DFT results

Task: estimate the LDA result for Ti4AlSnC2 (No. 187).
Answer: E_form -0.8 eV atom⁻¹

Q: What does LDA give for Hf2Pd2LiAg (No. 38)?
A: The E_form is -0.5 eV atom⁻¹.

Q: What does MS-PBEl give for BeCdZn2Te4 (R3m) (remark: doubtful: the cell isn't fully relaxed)?
A: The E_form is -0.4 eV atom⁻¹.

Task: estimate the PET-OMat-S (machine-learned potential) result for HgSnBi2 (No. 122).
Answer: E_form 0.1 eV atom⁻¹

Q: What does r2SCAN+SOC give for ordered HgSn0.5Ge0.5P2 (No. 82)?
A: The E_form is 0.0 eV atom⁻¹.

Q: What does LDA give for MgGaAsO (No. 29)?
A: The E_form is -1.4 eV atom⁻¹.

Task: estimate the LDA result for CsBrCl2 (No. 166).
Answer: E_form -1.4 eV atom⁻¹

Q: What does r²SCAN give for WPtS2Se2 (No. 12) (remark: doubtful: it includes the strain energy of another functional's geometry)?
A: The E_form is -0.3 eV atom⁻¹.

Task: estimate the optB88-vdW result for ordered Rb0.5Cs0.5HgAs (No. 164) (remark: doubtful: it includes the strain energy of another functional's geometry).
Answer: E_form -0.4 eV atom⁻¹

Experiment gives SrAl2O4 (SOL-A) a formation enthalpy of -559.4 kcal/mol (298 K).
Task: estimate the r²SCAN result for hexagonal SrAl2O4 (No. 182).
Answer: E_form -3.3 eV atom⁻¹

Q: What does HSE06 give for ordered Sr0.5Ca0.5SnTe1.5S0.5 (No. 6)?
A: The E_form is -1.1 eV atom⁻¹.

Q: What does OFR2 give for ordered Cd0.5Hg0.25Zn0.25S (No. 25)?
A: The E_form is -0.6 eV atom⁻¹.

Q: What does HSE06+D3(BJ) give for InGaS3 (No. 36)?
A: The E_form is -0.9 eV atom⁻¹.

Q: What does PBEsol give for ordered Hf0.25Ti0.75N (No. 25)?
A: The E_form is -1.8 eV atom⁻¹.

Q: What does HSE06 give for CrCuSe4 (No. 10)?
A: The E_form is -0.4 eV atom⁻¹.

Q: What does PBEsol give for ordered CdSiAs0.5P1.5 (No. 5)?
A: The E_form is -0.2 eV atom⁻¹.